DFT results

1. Hf3PtS8 [P2/m], sheet, 1 layer: r2SCAN (remark: doubtful: it includes the strain energy of another functional's geometry) formation energy per atom -1.44 eV atom⁻¹
2. cubic Mg-Ru-Ir-Sn compound MgRuIrSn(110) slab [No. 216], 6.7 Å film: HSE06 (remark: doubtful: it includes the strain energy of another functional's geometry) E_surf 1.91 J/m2
3. Ni8InSn2 [Immm]: r2SCAN unit-cell parameter a 3.647 angstrom, lattice parameter b 7.335 angstrom, lattice parameter c 11.02 angstrom, density 9.254 g/cm^3, avg. NN distance rNN 2.531 angstrom, shortest interatomic distance 2.525 angstrom
4. ZrPtGa [P63/mmc]: HSE06 electronic density of states near the Fermi level (within about 0.4 eV) 0.490 states/eV per atom
5. cubic calcium manganese fluoride (CaMnF6) [No. 225]: PBEsol+DMFT largest paramagnetic-state d-shell local moment at long times 2.943 μ_B, maximum short-time (τ = 0) d-shell moment 3.094 μ_B
6. trigonal SiSb4Te7 [No. 164]: HSE06 calculated widest DOS gap near the Fermi level EF 0.389 eV, calculated highest occupied to lowest unoccupied eigenvalue gap 0.389 eV
7. rhombohedral CaZnPH [No. 166]: LDA me* 0.43 m_0
8. trigonal Sr-La compound SrLa2(10-10) slab [No. 164], 13.1 Å film: r2SCAN E_surf 0.64 J/m2